Computed values

## MgZnO₂, Pmc2₁ phase, with 12.5% of Mg replaced by Ge (2.6 × 10^21 cm^-3), ordered alloy, periodic array of neutral dopants, at the undoped r2SCAN lattice, no spin-orbit coupling
DFT (r2SCAN) results
remark: not checked against measurements; the host is distorted throughout the cell; the valence band edge is ill-defined
calculated band centre of the second-lowest impurity band in the band gap above the VBM: 1.33 eV
calculated bottom of the second-lowest impurity band in the gap above the valence band edge: 0.94 eV
calculated top of the second-lowest impurity band in the gap above the valence band edge: 1.46 eV
fractional occupancy of the second-lowest impurity band within the band gap: 100 %
share on Ge of the second-lowest impurity band in the gap: 30 %
weight on atoms neighboring Ge of the second-lowest impurity band in the band gap: 53 %

## MgZnO₂, Pmc2₁ phase, with 12.5% of Zn replaced by Ge (2.6 × 10^21 cm^-3), ordered alloy, periodic array of neutral dopants, at the undoped r2SCAN lattice, site symmetry m, no spin-orbit coupling
DFT (r2SCAN) results
remark: not checked against measurements; the host is distorted throughout the cell; another form is close in energy, and other methods may prefer it
calculated band centre of the second-lowest impurity band in the band gap above the VBM: 1.43 eV
calculated bottom of the second-lowest impurity band in the gap above the valence band edge: 1.07 eV
calculated top of the second-lowest impurity band in the gap above the valence band edge: 1.58 eV
fractional occupancy of the second-lowest impurity band within the band gap: 100 %
share on Ge of the second-lowest impurity band in the gap: 26 %
weight on atoms neighboring Ge of the second-lowest impurity band in the band gap: 49 %